First-principles data

Calculations on HgNa2Rb2P2 (R-3m) with GGA-PBEsol (remark: doubtful) yield a static permittivity of 8.9.
With PBEsol+D3, we obtain for SrCaSeTe (R3m) (remark: without LO-TO splitting) a top optical phonon of 213 cm-1.
Calculations on Ba2SiSe4 (P2_1/m) with GGA-PBEsol yield a volume of 29.2 Å³/atom.
With HSE, we obtain for Nb4WCN4 (P-6m2) a density of states within about 0.2 eV of the Fermi level of 0.195 states/eV per atom.